DFT results

DD-PBE0 gives Er substituting for Ir in IrN2 (space group P21/c) (1 in 12) a calculated largest gap near E<sub>F</sub> of 0.245 eV, a calculated occupied-unoccupied gap of 0.245 eV, a net μ<sub>spin</sub> per cell of 3 μB and a highest spin moment of any atom of 2.817 μB.